{"formula": "LiPaO₃", "sg": "Pm3̄m", "xc": "DFT-r2SCAN", "net spin moment [μB/atom]": 0.00}